Simulation summary

With r2SCAN+U, we obtain for Ni2O(SO4) (I4_1/amd, no. 141) a calculated Eg (direct) of 3.14 eV.
With DFT (r2SCAN), we obtain for the (112) surface of MgZnS2 (P-4m2) an ionisation energy of 6.50 eV.
With DFT (r2SCAN), we obtain for ReCoBe (Imma) an E_form of -0.21 eV per atom.
With DFT (r2SCAN), we obtain for quaternary Heusler MnCoRhSn a modulus of rigidity (G) of 75 GPa and an E-modulus of 196 GPa.
With r2SCAN+rVV10, we obtain for HfBi (Cmcm, no. 63) a magnetization M of 0.00 μB per atom.
Calculations on a (11-23)-oriented Ti2Ni3Zn surface (P-3m1, no. 164) with DFT (r2SCAN) yield a surface formation energy of 2.26 J m⁻².
Calculations on Cs2PdH6 (Fm-3m) with DFT (r2SCAN) yield a modulus of rigidity (G) of 5 GPa and an E-modulus of 14 GPa.
With r2SCAN+U, we obtain for beta-NiC2O4 a modulus of rigidity (G) of 47.5 GPa and an E-modulus of 116 GPa.
With r2SCAN+rVV10, we obtain for Ge3Te4 (P-3m1, no. 164) an average volume per atom of 28.6 A^3/atom.
Calculations on a (310)-oriented Zr4TiN5 surface (I4/m, no. 87) with DFT (r2SCAN) yield a work function of 2.21 eV.
With DFT (r2SCAN), we obtain for the (11-1) surface of Rb2SiS3 (C2/m) a surface formation energy of 0.17 J m⁻².
Calculations on a (11-23)-oriented PaV3O6 surface (R3, no. 146) with r2SCAN+rVV10 (remark: may be polar) yield a surface formation energy of 1.75 J m⁻².